{"formula": "tetragonal MgMnInO4", "sg": "P4122", "xc": "r2SCAN+U", "Bader partial charge averaged over Mg sites [e]": 1.75, "Bader partial charge averaged over Mn sites [e]": 1.82, "Bader partial charge averaged over In sites [e]": 1.92, "Bader partial charge averaged over O sites [e]": -1.38}
{"formula": "monoclinic La4FeAg", "sg": "C2/c", "xc": "DFT-r2SCAN", "Bader partial charge averaged over La sites [e]": 0.74, "Bader partial charge averaged over Fe sites [e]": -1.38, "Bader partial charge averaged over Ag sites [e]": -1.59}
{"formula": "Ca3PdBi3", "sg": "C2/m", "xc": "r2SCAN+rVV10", "Bader partial charge averaged over Ca sites [e]": 1.37, "Bader partial charge averaged over Pd sites [e]": -0.83, "Bader partial charge averaged over Bi sites [e]": -1.10}
{"formula": "orthorhombic Rb2TeS", "sg": "Pnma", "xc": "r2SCAN+rVV10", "Bader partial charge averaged over Rb sites [e]": 0.78, "Bader partial charge averaged over Te sites [e]": -0.49, "Bader partial charge averaged over S sites [e]": -1.07}
{"formula": "Hg3GeO2F6", "sg": "P-3m1", "xc": "r2SCAN+rVV10", "Bader partial charge averaged over Hg sites [e]": 1.17, "Bader partial charge averaged over Ge sites [e]": 2.80, "Bader partial charge averaged over O sites [e]": -0.90, "Bader partial charge averaged over F sites [e]": -0.75}
{"formula": "monoclinic K5PaO5", "sg": "C2/m", "xc": "DFT-r2SCAN", "Bader partial charge averaged over K sites [e]": 0.80, "Bader partial charge averaged over Pa sites [e]": 2.83, "Bader partial charge averaged over O sites [e]": -1.37}
{"formula": "rhombohedral TlIn2NpI6", "sg": "R3", "xc": "r2SCAN+U", "Bader partial charge averaged over Tl sites [e]": 0.64, "Bader partial charge averaged over In sites [e]": 0.67, "Bader partial charge averaged over Np sites [e]": 1.84, "Bader partial charge averaged over I sites [e]": -0.64}
{"formula": "Sr2HgOsO6", "sg": "R3", "xc": "DFT-r2SCAN", "Bader partial charge averaged over Sr sites [e]": 1.65, "Bader partial charge averaged over Hg sites [e]": 0.83, "Bader partial charge averaged over Os sites [e]": 2.55, "Bader partial charge averaged over O sites [e]": -1.11}
{"formula": "Li2CdSiO4", "sg": "Pmn21", "xc": "DFT-r2SCAN", "Bader partial charge averaged over Li sites [e]": 0.90, "Bader partial charge averaged over Cd sites [e]": 1.28, "Bader partial charge averaged over Si sites [e]": 3.30, "Bader partial charge averaged over O sites [e]": -1.59}
{"formula": "trigonal MgMnSbO6", "sg": "P-31c", "xc": "r2SCAN+U", "Bader partial charge averaged over Mg sites [e]": 1.78, "Bader partial charge averaged over Mn sites [e]": 2.04, "Bader partial charge averaged over Sb sites [e]": 3.06, "Bader partial charge averaged over O sites [e]": -1.15}
{"formula": "trigonal LaMgPt2Ga2", "sg": "P-3m1", "xc": "DFT-r2SCAN", "Bader partial charge averaged over La sites [e]": 1.67, "Bader partial charge averaged over Mg sites [e]": 1.62, "Bader partial charge averaged over Pt sites [e]": -1.77, "Bader partial charge averaged over Ga sites [e]": 0.13}
{"formula": "La2Ru3Si5", "sg": "Ibam", "xc": "DFT-r2SCAN", "Bader partial charge averaged over La sites [e]": 1.50, "Bader partial charge averaged over Ru sites [e]": -0.94, "Bader partial charge averaged over Si sites [e]": -0.04}
{"formula": "PoS2", "sg": "C2/m", "xc": "r2SCAN+rVV10", "Bader partial charge averaged over Po sites [e]": 0.75, "Bader partial charge averaged over S sites [e]": -0.38}
{"formula": "monoclinic YMn2AlO2(BO3)2", "sg": "Pc", "xc": "r2SCAN+U", "Bader partial charge averaged over Y sites [e]": 2.22, "Bader partial charge averaged over Mn sites [e]": 1.57, "Bader partial charge averaged over Al sites [e]": 2.58, "Bader partial charge averaged over B sites [e]": 2.41, "Bader partial charge averaged over O sites [e]": -1.60}
{"formula": "monoclinic BaSrSiSe4", "sg": "P21/m", "xc": "r2SCAN+rVV10", "Bader partial charge averaged over Ba sites [e]": 1.45, "Bader partial charge averaged over Sr sites [e]": 1.56, "Bader partial charge averaged over Si sites [e]": 2.24, "Bader partial charge averaged over Se sites [e]": -1.32}
{"formula": "orthorhombic Y4PdS2", "sg": "Cmcm", "xc": "DFT-r2SCAN", "Bader partial charge averaged over Y sites [e]": 1.53, "Bader partial charge averaged over Pd sites [e]": -2.67, "Bader partial charge averaged over S sites [e]": -1.72}
{"formula": "orthorhombic V4MoFe3", "sg": "Pmmm", "xc": "DFT-r2SCAN", "Bader partial charge averaged over V sites [e]": 0.75, "Bader partial charge averaged over Mo sites [e]": -0.73, "Bader partial charge averaged over Fe sites [e]": -0.76}
{"formula": "KCaSbI6", "sg": "P312", "xc": "r2SCAN+rVV10", "Bader partial charge averaged over K sites [e]": 0.84, "Bader partial charge averaged over Ca sites [e]": 1.52, "Bader partial charge averaged over Sb sites [e]": 1.10, "Bader partial charge averaged over I sites [e]": -0.58}
{"formula": "monoclinic Na3LiU2S6", "sg": "C2/m", "xc": "DFT-r2SCAN", "Bader partial charge averaged over Na sites [e]": 0.87, "Bader partial charge averaged over Li sites [e]": 0.92, "Bader partial charge averaged over U sites [e]": 2.10, "Bader partial charge averaged over S sites [e]": -1.29}
{"formula": "CrIr5P", "sg": "P4/mmm", "xc": "DFT-r2SCAN", "Bader partial charge averaged over Cr sites [e]": 1.20, "Bader partial charge averaged over Ir sites [e]": -0.27, "Bader partial charge averaged over P sites [e]": 0.13}
{"formula": "TiRhPdIn", "sg": "F-43m", "xc": "DFT-r2SCAN", "Bader partial charge averaged over Ti sites [e]": 1.51, "Bader partial charge averaged over Rh sites [e]": -1.09, "Bader partial charge averaged over Pd sites [e]": -0.87, "Bader partial charge averaged over In sites [e]": 0.46}
{"formula": "monoclinic Hg2Mo5O16", "sg": "P2/c", "xc": "DFT-r2SCAN", "Bader partial charge averaged over Hg sites [e]": 0.75, "Bader partial charge averaged over Mo sites [e]": 2.79, "Bader partial charge averaged over O sites [e]": -0.97}
{"formula": "CrMn5Fe2", "sg": "I4/mmm", "xc": "DFT-r2SCAN", "Bader partial charge averaged over Cr sites [e]": 0.25, "Bader partial charge averaged over Mn sites [e]": 0.10, "Bader partial charge averaged over Fe sites [e]": -0.38}
{"formula": "trigonal W2MoTe6", "sg": "P3m1", "xc": "r2SCAN+rVV10", "Bader partial charge averaged over W sites [e]": 0.73, "Bader partial charge averaged over Mo sites [e]": 0.68, "Bader partial charge averaged over Te sites [e]": -0.36}